DFT results

crystal	symmetry	functional	result
In<sub>2</sub>CaTe<sub>4</sub>	R-3m	r²SCAN+rVV10	net magnetic moment μ 0.00 Bohr magnetons per atom
Ba4Cd2SbAs3	Cm	r²SCAN+rVV10, averaged at 300 K	mean hole effective mass m<sub>h</sub>* 0.40 m₀
MgBaSi	Pnma	DD-RSH-CAM with spin-orbit coupling	calculated difference between the lowest direct and fundamental band gaps (E<sub>dir</sub> − E<sub>g</sub>) in DD-RSH-CAM 0.02 eV
Na<sub>3</sub>Nb<sub>3</sub>O<sub>12</sub>B<sub>2</sub>	P-62m	r2SCAN	volume per atom 12.7 Å³ per atom
InSeCl (indium selenide chloride)	Pmmn	r²SCAN+rVV10	net magnetic moment μ 0.00 Bohr magnetons per atom
Li6MgBr6Cl2	Cm	r2SCAN	net magnetic moment μ 0.00 Bohr magnetons per atom
Ti<sub>2</sub>HfSb	Cmcm	r2SCAN	formation enthalpy -0.40 eV/atom
BaMo2P2	I4/mmm	PBEsol	calculated band-gap energy 0.00 eV
PaPtP	P-6m2	PBEsol	net magnetic moment μ 0.00 Bohr magnetons per atom
WTa<sub>2</sub>Bi<sub>2</sub>K<sub>2</sub>O<sub>12</sub>	Ama2	r2SCAN	volume per atom 13.4 Å³ per atom
Mg<sub>2</sub>NaRbF<sub>6</sub>	P4mm	PBE0	formation enthalpy -3.36 eV/atom
YAuSi	P-6m2	r2SCAN	300 K resistivity of 8-nm-wide square nanowires calculated with the r²SCAN functional 46.9 μΩ·cm